First-principles data

revPBE+D3 gives monoclinic TaCl3 (space group C2/m, no. 12) a Ta spin magnetic moment ms of 0.00 μB.
optB86b-vdW predicts that C15 TaV2 (space group Fd-3m) has a Ta spin magnetic moment ms of 0.00 μB and a V spin magnetic moment ms of 0.00 μB.
r2SCAN0 gives C14 Mn2Ta a Ta spin magnetic moment ms of 0.46 μB and a Mn spin magnetic moment ms of 4.16 μB.